First-principles data

Au₂PdSn₄ (space group R3̄m, No. 166) by SevenNet-0 (machine-learned potential) (remark: doubtful: it relaxed to a cell whose proportions differ from the given one's by over 8%; without LO-TO splitting) => highest Γ-point phonon frequency 125 cm-1
CaSnO3 (space group Cmcm) by r2SCAN+D3(BJ)-ATM (remark: without LO-TO splitting) => highest Γ-point phonon frequency 701 cm-1
H₄La₂S₂Sr (space group I4/mmm, No. 139) by SevenNet-0 (machine-learned potential) (remark: without LO-TO splitting) => highest Γ-point phonon frequency 965 cm-1
Sc2S3 (space group C2/m) by DFT-PBEsol (remark: without LO-TO splitting) => highest Γ-point phonon frequency 369 cm-1